Computed values

[r²SCAN+rVV10] EuIn30SnAs32 (P-43m) (remark: the magnetic order is undecided): max. atomic moment = 6.68 μ_B, net magnetization = 0.04 T, magnitude of the spin polarization at the Fermi level = 81 %, energy advantage of parallel spin alignment over the best alternative arrangement = 0.0 meV per magnetic atom
[r2SCAN] LiRu7 (P-3m1): formation energy from the elements = 0.04 eV atom⁻¹
[r²SCAN+rVV10] wurtz-stannite Ag2CdGeS4: formation energy from the elements = -0.43 eV atom⁻¹
[PBEsol] MoPt3 (C2/m): modulus of elasticity in shear = 136 GPa, E-modulus = 355 GPa
[HSE06] CaGeNaNd3S4 (Cm) (remark: 4f levels left out): computed bandgap energy = 0.55 eV
[r2SCAN] B6N6Zn (P-1): volume per atom = 12.5 A^3/atom
[r²SCAN+U] AlCoO3 (R-3): volume per atom = 8.5 A^3/atom
[HSE06] orthorhombic Se2Si: computed minimum vertical gap between the valence and conduction bands = 2.85 eV, computed band gap in the presence of spin-orbit coupling = 2.64 eV; vs experiment: Se2Si (phase not stated): band gap = 2.4 eV